With r2SCAN shifted to the HSE06 gap, we obtain for Li<sub>3</sub>Mg<sub>2</sub>RuO<sub>6</sub> (C2/m, #12) a direct-transition absorption onset at α = 1 × 10⁴ cm⁻¹ of 3.00 eV, a calculated offset of the absorption onset above the band gap of 0.17 eV, a direct-transition absorption onset at α = 10 × 10⁴ cm⁻¹ of 3.20 eV, a direct optical absorption coefficient α at λ = 589 nm of 0.00 per μm and an ideal solar cell efficiency η (thickness L = 0.5 μm, direct absorption) of 4.4 %.